Simulation summary

We ran optB88-vdW//rev-vdW-DF2 on conversion of surface-bound cyclo[C(O)CCHCHCHCH] to cyclo[C(O)CCCHCHCH] by O adatoms, with OH* as co-product, on Ir(100) (remark: the same calculation in rev-vdW-DF2 missed its lab check; the barrier may be too low, as DFT didn't follow the whole path) and found that its activation barrier from the separately adsorbed reactants is 1.02 eV.
We ran rev-vdW-DF2 on the reaction Ti(N(CH3)2)2Cl2* + Si* → Ti(N(CH3)2)2Cl* + SiCl* on Si-terminated C54-TiSi2(111) precovered with 8.8 Si per nm² (1.82 nm² cell) (remark: this method missed its lab check on clean surfaces' barriers; the search may have missed a lower arrangement of the layer; the barrier may be too low, as DFT didn't follow the whole path) and found that its activation barrier from the separately adsorbed reactants is 0.19 eV.